Computed values

Formula  Symmetry  Case  Functional  Remark  Result
CCCC* → 2 C2* on Si-terminated Mo3Si(110)  -  -  rev-vdW-DF2  this method missed its lab check  activation barrier relative to the adsorbed reactant 1.04 eV
wurtzite GaN doped with 25% Er on the cation sites  -  stress-free, Ga36Er12N48 SQS supercell, one configuration  r2SCAN+rVV10  -  mean BEC of Ga perpendicular to c 2.70 e; mean Z*33 of Ga (3 ∥ c) 2.78 e; mean BEC of Er perpendicular to c 3.00 e; mean Z*33 of Er (3 ∥ c) 3.35 e; mean BEC of N perpendicular to c -2.77 e; mean Z*33 of N (3 ∥ c) -2.92 e
organosilicate glass (SiCOH) with two methyl groups to three Si (modelled as Si27C18O45H54)  -  one Xe atom, at one cell's lowest site, centred 2.69 Å from the nearest atom of the undisturbed glass, closest contact Xe to H 2.98 Å  rev-vdW-DF2 on r2SCAN+rVV10 geometries  not checked against measurements; the glass is a bond-switching model  solution energy E_sol (gas-phase reference, negative = bound) -0.17 eV
CH3C(C)NH2* dissociation to CH2C(C)NH2* + H* at the (0001) surface of cobalt  -  -  rev-vdW-DF2  not checked against measurements  energy change of the surface reaction, each species adsorbed on its own 0.09 eV
Ta(CH3)2(NH2)Cl2 adsorbed on (10-11)-oriented ε-TaN terminated by nitrogen atoms  -  -  rev-vdW-DF2  some starts fell apart, so it may be short-lived  length of the longest Ta-C bond within the adsorbed species 2.29 Å; intramolecular C–H bond length of the adsorbed species 1.15 Å; length of the longest Ta-Cl bond within the adsorbed species 2.67 Å; intramolecular Ta–N bond length of the adsorbed species 2.21 Å
tetragonal (P42/nmc) ZrO2 with In on 6.25% of the cation sites and compensating vacancies on 1.56% of the O sites  -  clamped to the polar phase's (001) plane at 0% biaxial strain, in its own lowest orientation, one quasi-random Zr30In2O63 cell  r2SCAN+rVV10  this method missed its lab check  mean static k value at fixed strain 50.6; static permittivity normal to the film at fixed strain, with its fourfold axis in the film's plane 68.3; minimum principal static dielectric constant (clamped, constant strain) 18.8; middle eigenvalue of the static dielectric tensor at fixed strain 61.5; largest principal static dielectric constant at fixed strain 71.4
amorphous phase of In-Ga-Zn-O with 1:3:2 cation stoichiometry  -  O atom (bonded to 1 In and 2 Ga; 3.18 Å from the defect) at an O vacancy (charge +2; the missing O was bonded to 3 Ga; nearest metals Ga at 1.9 Å, Ga at 1.9 Å, Ga at 2.4 Å, Zn at 2.7 Å and Zn at 3.1 Å)  r2SCAN  not checked against measurements; a learned potential made the glass; without the cell's charged background, about 0.2 eV higher per unit of positive charge; with the core hole its sign may differ  ΔEB(O 1s, initial state) with respect to the pristine-film O average 0.55 eV; initial-state O 1s core-level shift (CLS) from the same atom's binding energy in the pristine structure 0.41 eV
glassy Si2N2O  -  reaction Si-O + HBr → Si-Br + H-O of one molecule with one Si-O bond, at one 1.63 Å bond picked for a low transition state and for a low product, with the attacked Si bonded to 3 O and 1 N, and the leaving O to 2 Si at an angle of 120° to the bond, in the product  r2SCAN+rVV10  a learned potential made the glass; the attacked bond doesn't fully break  net Bader charge of the silicon atom under attack 3.10 e; q_Bader(leaving O) -1.58 e; net atomic charge of the molecule's Br from Bader analysis -0.66 e; Bader charge on the transferred H atom 0.68 e
reaction Cu(CH3C(O)CHC(CH2)O)(acac)* → Cu(acac)* + CH3C(O)CHC(CH2)O* on Al-terminated θ-CuAl2(001)  -  acac: acetylacetonate  harmonic transition-state theory on rev-vdW-DF2  this method missed its lab check on barriers; the surface itself rearranges  base-10 logarithm of the per-site reverse rate constant in s⁻¹ at 300 °C and unit coverages 1.1
amorphous phase of In-Ga-Zn-O with 10:1:1 cation stoichiometry  -  In atom (bonded to 5 O; 3.71 Å from the defect) at interstitial H (charge -1; as H on metal; nearest metals In at 1.8 Å, In at 2.1 Å, Ga at 2.9 Å, In at 3.6 Å and In at 3.7 Å)  HSE06 on r2SCAN geometries  such values missed their lab check, which had only other elements; a learned potential made the glass; usually not the lowest form at this charge  ¹¹⁵In NQCC (C_Q) -303 MHz
rearranged model of amorphous InGaZnO4 with OH termination in which fluorine replaces 1.7 OH groups per square nanometer  -  1.16 nm² surface cell  r2SCAN+rVV10  one patch of a glass that a learned potential made  change in the vacuum level from the unmodified surface, with potentials aligned deep in the slab 0.53 eV
Si(100)-2×1 saturated with one OH and one H per dimer (OH groups aligned on one side of the row)  -  band of the antisymmetric C-H stretch of CH2 bonded to C and N (mixed with the antisymmetric C-H stretch of CH3 bonded to N; the higher in wavenumber of 2 such; one mode per cell) at the reacting site after the step O-H* + Hf(NEtMe)4 → O-Hf(NEtMe)3* + HNEtMe, cell area 1.2 nm²  PBEsol  the product may have lower forms  ω_harm 2926 cm⁻¹
ligand-exchange pathway from SiH3N(CH3)2 + SiH2I2 to SiH3I + SiH2IN(CH3)2 in the gas phase  -  -  CCSD(T)//ωB97X-D3(BJ)  not checked against measurements; its basis overbinds saddles with such heavy atoms, so the barrier is probably too low  298 K activation enthalpy for the singlet channel measured from the separated-reactant asymptote 44.8 kJ mol⁻¹
gaseous ReOCl3⁺  -  doublet, cation of: trichlorooxorhenium  ωB97X-D3(BJ)  -  stockholder (Hirshfeld) charge on Re 0.77 e; stockholder (Hirshfeld) charge on O -0.11 e; Hirshfeld q_min(Cl) 0.10 e; most positive Cl net atomic charge by Hirshfeld partitioning 0.12 e; Hirshfeld spin population ρ_spin(Re) 0.65; Hirshfeld spin population ρ_spin(O) 0.01
H3O⁺-mediated Ta–O bond hydrolysis in TaO(OH)2–OTaO(OH)2 (Ta2O5 cluster model) in aqueous solution  -  with 4 extra water molecules treated explicitly, 1 mol L⁻¹ etchant, via hydrolysis  ωB97M-V/SMD//B3LYP-D4  this method missed its lab check; includes the metal's uptake of water; the metal may hold too few waters; forms with a further bridge, which can be much lower, were left out  electronic energy of the pre-reaction complex with respect to the separated reactants -166.4 kJ mol⁻¹; classical barrier height for Ta–O bond rupture relative to separated reactants -89.2 kJ mol⁻¹; electronic energy of the product complex relative to the isolated reactants -114.8 kJ mol⁻¹
amorphous oxide of Ga and Zn in the atomic ratio 5:1  -  O vacancy holding one H (charge 0; as H on metal; the missing O was bonded to 3 Ga; nearest metals Ga at 1.7 Å, Ga at 1.8 Å, Ga at 2.0 Å, Ga at 3.2 Å and Ga at 3.5 Å)  HSE06 on r2SCAN geometries  not checked against measurements; a learned potential made the glass; this form is never the stable one in HSE06  standard deviation σ of the entire In, Ga and H hyperfine pattern in ESR 98.6 mT; standard deviation σ of the entire In, Ga and H hyperfine pattern in ESR after removing the nucleus with the largest contribution 22.8 mT; normalized participation ratio of the spin density (~170-atom cell) 0.036
2H-MoSe2  P63/mmc  interstitial Ni  DD-RSH-CAM  a lower state may be missing; a further charge may be stable; this method missed its lab check  most positive stable charge 2 e; lowest thermodynamically stable charge state 0.00 e
gas-phase reaction Co(acac)(CO)2 → Co(acac)(CO) + CO  -  acac: acetylacetonato  PBE0-D3(BJ)  a ground state's spin is unsure  length of the Co-C bond to the dissociating ligand before dissociation 1.844 Å; total bond order to the leaving ligand (Wiberg-Mayer analysis) 0.73; relaxed force constant of the breaking bond 180 N/m; net Bader charge on the leaving group in the reactant -0.16 e; electronic dissociation energy to unrelaxed fragments 127 kJ mol⁻¹
isolated system of one neutral oxygen atom and one neutral palladium atom  -  lowest electronic state found, head-on collision, vs. center-of-mass energy  scalar-relativistic PBE0  not checked against measurements  r_min(E = 1000 eV) 0.4506 Å; r_min(E = 3000 eV) 0.2929 Å
gas-phase reaction Zn(C2H5)F → ZnHF + C2H4  -  -  optB88-vdW//PBE0-D3(BJ)  not checked against measurements  molar reaction enthalpy at 298 K 100.0 kJ mol⁻¹
the reaction Mo(NH2)(HF)F* → Mo(NH2)F* + HF* on Mo/N-terminated β-Mo2N(001)  -  -  RPBE//rev-vdW-DF2  the top lies below the separated reactants or products  activation barrier relative to the adsorbed reactant 0.02 eV
reaction Al(EtCp)(CH3)* → Al(CH3)* + (EtCp)* on NiAl(110)  -  -  non-spin-polarized r2SCAN+rVV10//rev-vdW-DF2  the same calculation in rev-vdW-DF2 missed its lab check; these minima needn't be the lowest  forward energy barrier measured from the nearest reactant-side minimum along the reaction path 0.278 eV; reverse barrier height measured from the first local minimum past the saddle point 0.337 eV
reaction Rh(acac)(cod)* → Rh(cyclo[CH2CH2CHCHCH2CHCHCH])(acac)* + H* on Rh(111) precovered with 0.6 acac per nm²  -  1.57 nm² cell, acac: acetylacetonate, cod: 1,5-cyclooctadiene  harmonic transition-state theory on rev-vdW-DF2  this method missed its lab check on clean surfaces' barriers; may be too fast, as any rise to the separated fragments isn't counted  base-10 logarithm of the forward reaction rate constant in s⁻¹ at 200 °C 6.9; base-10 logarithm of the forward reaction rate constant in s⁻¹ at 300 °C 8.0; base-10 logarithm of the forward reaction rate constant in s⁻¹ at 400 °C 8.8; log10 of the reactive sticking probability at 300 °C, assuming no blocking by the layer 0.0
one O atom on free-standing monolayer 1H-MoS2 with O in place of one S of the upper face  -  -  RPBE-D3(0) on r2SCAN+rVV10 geometries  barely checked against measurements  binding energy at the most stable site (relative to the free atom, positive if bound) 3.42 eV; energy relative to ½ O2 (at its deepest site) -0.54 eV; energy relative to an adatom on the pristine sheet (at its deepest site) -0.01 eV